Formula	Space group	Theory	Result
chalcopyrite AuInTe2	-	r2SCAN+rVV10	shear modulus 15 GPa; Young's modulus 42 GPa
ZnAlCrO4	Imma, orthorhombic	HSE06	computed band gap 5.00 eV